Computed values

potassium silver gold sulfide K₂AgAuS₂ in C2/m, No. 12 by HSE06 => lattice constant a 8.117 Å, lattice constant b 6.425 Å, lattice constant c 6.459 Å, density 4.410 g/cm³, mean distance to the nearest neighbour 2.648 Å, β of the conventional cell 91.45 °
Co₈Pt intermetallic in I4/mmm, No. 139, neutral cobalt monovacancy (next to 11 Co and 1 Pt), 27-atom cell by r2SCAN+rVV10 => density of states within about 0.4 eV of the Fermi level 0.804 states/eV per atom, spin polarisation near the Fermi level -65.12 %, net spin moment of the cell 45.11 μB, largest spin moment on one atom 2.064 μB
FeCoGa in I4mm, (100) surface, 4.3 Å film by PBEsol => mean distance to the nearest neighbour 2.369 Å, distance between the film's outermost nuclei 3.426 Å, shortest distance between two atoms 2.279 Å
Ca2Pd3Si in R-3m, As substituting for Si, 1 in 4 by r2SCAN+rVV10 => density of states within about 0.4 eV of the Fermi level 0.363 states/eV per atom
ErCoGa₅ intermetallic in P4/mmm, No. 123, neutral cobalt monovacancy, 28-atom cell by r2SCAN (remark: doubtful) => density of states within about 0.4 eV of the Fermi level 0.704 states/eV per atom
Rb₂InBiBrCl₅ in P1, No. 1 by r2SCAN => hole mass (harmonic mean over directions) 0.348 m_e, energy of mixing from Rb2InBiCl6 and Rb2InBiBr6 in the R3 structure -1.059 meV/atom
Pt₃Ni intermetallic in Pmmm, No. 47, (110) surface, 6.6 Å film by r2SCAN => surface energy 1.70 J/m2
Be2Zn3Se5 in R3m, (11-20) surface, 5.8 Å film by vdW-DF2 (remark: doubtful: it includes the strain energy of another functional's geometry) => surface energy 0.35 J/m2
Sr₂RuGa₃ intermetallic in P6₃/mmc, No. 194, (10-10) surface, 5.0 Å film by HSE06 (remark: doubtful: it includes the strain energy of another functional's geometry) => surface energy 0.68 J/m2
MgLa₂GeO₆ in R-3, No. 148, carbon substituting for oxygen, 8.33% C by HSE06 => theoretical widest gap near the Fermi level 1.710 eV, theoretical gap between filled and empty levels 1.710 eV, net spin moment of the cell 2 μB, largest spin moment on one atom 1.038 μB
ordered Cd₀.₁₂₅Hg₀.₁₂₅Zn₀.₇₅Te₀.₃₇₅Se₀.₆₂₅ in Cm, No. 8 by r2SCAN => density 5.825 g/cm³, mean distance to the nearest neighbour 2.534 Å, lattice constant a 28.73 Å, lattice constant b 4.199 Å, lattice constant c 7.240 Å, β of the conventional cell 104.6 °
BeZnTe2 in P3m1, (11-20) surface, 8.2 Å film by PBEsol+D3(BJ) => ionization potential 5.43 eV
RhTeBr in P3m1, No. 156, two-dimensional structure, 1 layer by rVV10 => formation energy -0.40 eV/atom
CaInF6 in Fm-3m by WC (remark: doubtful: it includes the strain energy of another functional's geometry) => formation energy -2.59 eV/atom
AcFBrI, sulfur substituting for fluorine in a sheet, 1 in 9 by PBEsol => net spin moment of the cell 1 μB, largest spin moment on one atom 0.471 μB
Ti₂TaIr intermetallic, thin film exposing the (110) face, about 9 Å thick, with Co for the outermost Ir by r2SCAN => density of states within about 0.2 eV of the Fermi level 0.849 states/eV per atom